diamond cubic Si, (V$_{\mathrm{Si}}$–Se$_{\mathrm{Si}}$) defect complex, charge -1, spin 1/2, about Cs symmetry, nucleus: Si with 4 Si at 2.36 Å, 4.05 Å from the atom with the most spin, mean of 2 alike by DFT-HSE06 (remark: sensitive to the k-mesh) => spin density integrated over the atom's Voronoi cell 0.017 electrons, PAW-sphere s spin population of the atom 0.002 electrons, N$_{p}$↑ − N$_{p}$↓ in the atom's PAW sphere 0.006 electrons
4H-SiC, (V$_{\mathrm{Si}}$–O$_{\mathrm{C}}$) defect complex, 4H polytype, charge -1, spin 1/2, on the hexagonal site of C and the quasi-cubic site of Si, about C1 symmetry, nucleus: C with 4 Si at 1.88 to 1.90 Å, 2.92 Å from the atom with the most spin by r2SCAN on HSE06 geometries => spin density integrated over the atom's Voronoi cell 0.038 electrons